First-principles data

According to MS-PBEl, the (11-20) surface of PtAuAg2 (P-6m2) (8.4 Å film) has an average DOS within approximately ±0.2 eV of the Fermi level of 0.528 states/eV per atom.

According to PBEsol, NiCu2Al intermetallic (I4/mmm, tetragonal) has an elastic modulus C33 of 218.2 GPa, an elastic modulus C44 of 86.54 GPa and a Poisson's ratio from the Hill-averaged bulk and shear moduli of 0.348.